carbon-containing Σ = 3 (112)[1-10] symmetrical tilt boundary in face-centred cubic Cu, interstitial, 6.39 solute atoms per nm² by PBEsol + Landauer transport (remark: the same calculation in r2SCAN missed its lab check on pure metals' clean boundaries; the solute changed the boundary's structure; may not be converged) => solute-induced increase in specific grain boundary resistance 0.459 fΩ m², specific resistance 0.563 fΩ m², mean electron reflection probability 38.8 %, Landauer conductance per unit area 0.6901 ×10¹⁵ S/m²
beta-Ga$_{2}$O$_{3}$, interstitial N (N$_{\mathrm{i}}$), charge 0, spin 1/2, about C1 symmetry, nucleus: O with 3 Ga at 1.83 to 1.94 Å, 2.88 Å from the atom with the most spin by DD-PBE0 on HSE06 geometries => isotropic part of the ¹⁷O hyperfine tensor -5.33 MHz, electron–nuclear dipolar coupling constant T for ¹⁷O (A∥ = A$_{iso}$ + 2T) -2.06 MHz, ¹⁷O NQCC 5.55 MHz, integrated spin magnetization in the atom's Voronoi volume 0.012 electrons
zircon-type HfSiO$_{4}$, Si antisite on the Hf site (SiHf), charge +2, spin 1, about C1 symmetry, nucleus: Si with 4 O at 1.57 to 1.67 Å, 3.29 Å from the atom with the most spin by PBEsol on HSE06 geometries (remark: a lower, rearranged state exists) => integrated spin magnetization in the atom's Voronoi volume -0.012 electrons
gas-phase dissociation Ir(iPr-amd)(CO)⁺ → Ir(iPr-amd)⁺ + CO, iPr-amd: N,N'-diisopropylacetamidinato by ωB97M-V//ωB97X-D3(BJ) (remark: not checked against measurements; far from the other functionals) => ΔE of dissociation at 0 K 2.26 eV
gas-phase dissociation Co(CO)(NO)(SMe2) → Co(CO)(NO) + Me2S by r2SCAN-D4//ωB97X-D3(BJ) (remark: not checked against measurements) => D_0 1.50 eV
rhombohedral lithium niobium oxide LiNbO$_{3}$ [R3c], LiNbO3-type structure, in tension along [10-11], other stresses relaxed by r²SCAN (remark: the structure may change to another form before the highest stress; past the first instability in r2SCAN) => effective elastic modulus of the slowest sound wave at tensile strain ε = 10% -10.3 GPa, effective elastic modulus of the slowest sound wave at tensile strain ε = 17.5% -19.1 GPa
bixbyite Y$_{2}$O$_{3}$, interstitial H (H$_{\mathrm{i}}$), charge 0, spin 1/2, about C3 symmetry, nucleus: Y with 6 O at 2.25 to 2.33 Å, 4.2 Å from the atom with the most spin, mean of 3 alike by PBEsol on HSE06 geometries (remark: this charge is never the stable one; the isotropic part lacks core polarization) => isotropic HFCC of ⁸⁹Y -0.44 MHz, Y-89 axial HFCC b (A∥ = a$_{iso}$ + 2b) -0.16 MHz
the aqueous cleavage of the Ge-H bond of Ge(OH)3-H by OH⁻, 3 further explicit waters, etchant at 1 mol/L, associative path by ωB97M-V/SMD//B3LYP-D4 (remark: this method missed its lab check; ωB97M-V's barriers for Ge and SiGe are far above those from measured etch rates) => maximum Gibbs energy rise from the reactants or any minimum to a later transition state at 25 °C 93.1 kJ/mol, log10 of the reaction rate per bond in 1/s from the Eyring equation at 25 °C with 1 M etchant -3.5, log10 of the dilute-limit bimolecular TST rate constant per bond in M⁻¹ s⁻¹ at 25 °C -3.5